First-principles data

Experimentally, NaCrSe2 (R-3m) has an ordered moment of 2.36 μB (for Cr, powder neutron diffraction). We ran r²SCAN on NaCrSe2 in R3m and found that its largest atomic spin magnetic moment is 3.088 Bohr magnetons.
We ran HSE on hexagonal HoH<sub>3</sub>O<sub>3</sub> and found that its largest atomic spin magnetic moment is 3.942 Bohr magnetons.
When the (10-10) surface of CdCo2F6 in P-31m (13.4 Å film) is calculated with HISS, the largest atomic spin magnetic moment is 2.752 Bohr magnetons.
When VZrAt<sub>6</sub> in P-31m is calculated with r²SCAN+D3(BJ), the largest atomic spin magnetic moment is 2.559 Bohr magnetons.